Computed values

Calculations on SnMgSe2 [Pmc21] with DFT-HSE06 yield an electron effective mass of 0.63 m₀.
With DFT-PBEsol, we obtain for TiZr2C2 [Immm] (remark: without LO-TO splitting) a top zone-centre optical mode of 613 cm^-1.